Simulation summary

When PtNa₂H₆ (Fm3̄m, No. 225) (+3% biaxial strain in the (001) plane) is calculated with GW (G0W0@PBE), the calculated minimum direct band gap is 6.559 eV.